Crystal, Space group, System, Functional, Result
c-indium oxide, -, "Ce replacing In, at the 24d position, 6 × O at ⟨d⟩ = 2.19 Å", r²SCAN, cerium Bader net charge at a total defect charge of +1 2.39 e
rutile tin dioxide, P42/mnm, Ce replacing Sn, r²SCAN, cerium Bader net charge at a total defect charge of 0 2.45 e
wurtzite gallium nitride, P63mc, Ce replacing Ga, r²SCAN, cerium Bader net charge at a total defect charge of +1 2.05 e; cerium Bader net charge at a total defect charge of 0 1.84 e